Formula & Space group & System & Theory & Remark & Result \\
\hline
MnWO4 (001) & P2/c & thickness t = 10.0 Å & GGA-PBEsol & - & mean nearest-neighbour (NN) spacing 1.862 Å; distance between the top and bottom atomic planes of the slab 9.462 Å; separation of the closest pair of atoms 1.778 Å \\
ordered Mg$_{0.6}$Zn$_{0.4}$O & C2/m & (100) slab, 8.6 Å film & r²SCAN & - & mean nearest-neighbour (NN) spacing 1.971 Å; distance between the top and bottom atomic planes of the slab 7.558 Å; separation of the closest pair of atoms 1.883 Å \\
PbCdSnTe$_3$ & P3m1 & (11$\bar{2}$0) slab, 8.8 Å film & r²SCAN & - & mean nearest-neighbour (NN) spacing 2.922 Å; distance between the top and bottom atomic planes of the slab 7.576 Å; separation of the closest pair of atoms 2.821 Å \\
NiSi$_2$ & - & slab cut parallel to the (111) plane, about 9 Å thick, with W for the outermost Si & GGA-PBEsol & doubtful & mean nearest-neighbour (NN) spacing 2.325 Å \\
InSbTe3 & Cc & (010) surface, 16.3 Å film & GGA-PBE & - & mean nearest-neighbour (NN) spacing 2.835 Å; distance between the top and bottom atomic planes of the slab 15.62 Å; separation of the closest pair of atoms 2.756 Å \\
ordered Cs$_{0.5}$Na$_{0.5}$F & R$\bar{3}$m & (11$\bar{2}$0) slab, 9.5 Å film & GGA-PBE & - & mean nearest-neighbour (NN) spacing 2.426 Å; distance between the top and bottom atomic planes of the slab 8.888 Å; separation of the closest pair of atoms 2.207 Å \\
GaS & P6$_3$mc & two-dimensional (2D) nanosheet, 3 layers & PBE+D3(BJ) & - & mean nearest-neighbour (NN) spacing 2.356 Å; thickness between the outermost atoms 20.11 Å; average interlayer spacing 7.721 Å \\
PdNi$_4$ & C2/m & (100) slab, 10.8 Å film & r²SCAN & - & mean nearest-neighbour (NN) spacing 2.427 Å; distance between the top and bottom atomic planes of the slab 9.716 Å; separation of the closest pair of atoms 2.344 Å \\